DFT results

PbSbO2Br (space group Cmcm) by r²SCAN+rVV10 -> elastic shear modulus 28 GPa, Young's modulus E 72 GPa
Cu3 Ir3 Pt2 (space group P-6m2) by r²SCAN -> elastic shear modulus 108 GPa, Young's modulus E 285 GPa
Mg4 O5 V1 (space group R-3m) by r²SCAN -> elastic shear modulus 129 GPa, Young's modulus E 310 GPa
B2 Nd1 S1 Zr1 (space group P3m1) by PBE -> elastic shear modulus 107 GPa, Young's modulus E 256 GPa
Re2OsC (space group P-6m2) by r²SCAN -> elastic shear modulus 271 GPa, Young's modulus E 671 GPa
As1 C6 F9 Sb2 (space group Pm) by r²SCAN+rVV10 -> elastic shear modulus 31 GPa, Young's modulus E 76 GPa
Bi2 Se4 Sn1 (space group R-3m) by r²SCAN+rVV10 -> elastic shear modulus 23 GPa, Young's modulus E 56 GPa
Au2 In4 Mg3 (space group I4/mmm) by PBE -> elastic shear modulus 11 GPa, Young's modulus E 31 GPa